Calculated properties

Compound; Case; Theory; Remark; Result
N_i in a supercell of a-Ta₂O₅ between TiN(001) electrode slabs with an added 5.2 O per nm²; 0.8 Å from the electrode's outer plane at interface 1, 8.6×10¹³ per cm²; HSE06; "one site in one model; not checked against measurements"; formation energy with the electron reservoir at the electrode Fermi level and N₂ molecules as the atomic reservoir 2.06 eV
La at the Si site in amorphous HfO₂ and amorphous SiO₂ between TiN(001) electrodes with 1.7 additional O per nm²; 9.6 Å from the electrode's outer plane at interface 2 (with the amorphous SiO2) and 1.2 Å from the boundary between the oxides, in the amorphous SiO2, at a site bonded to 4 O, 8.6×10¹³ per cm²; r2SCAN; "one site in one model; the defect moves or rebonds away from this site; includes a wider rearrangement of the stack; a lone defect's would differ; not checked against measurements"; formation energy at the electrode's Fermi level (against double hcp La and Si) -2.68 eV
N on O's site in a stack of amorphous HfO₂ between Ru(0001) electrodes; 4.9 Å from the electrode's outer plane at interface 1, in the amorphous HfO2, at a site bonded to 3 Hf, 10.5×10¹³ per cm²; HSE06; "one site in one model; includes a wider rearrangement of the stack; run without spin; not checked against measurements"; E_form (EF = electrode Fermi level, μ referenced to molecular N₂ and O₂) 3.67 eV
H on O's site in a stack of amorphous Al2O3 between TiN(001) electrodes with 5.2 more O per nm²; 8.8 Å from the electrode's outer plane at interface 1, in the amorphous Al2O3, at a site bonded to 3 Al, 8.6×10¹³ per cm²; LAK; "one site in one model; includes another atom's leaving its site; includes a wider rearrangement of the stack; a lone defect's would differ; not checked against measurements"; E_form (EF = electrode Fermi level, μ referenced to molecular H₂ and O₂) 4.24 eV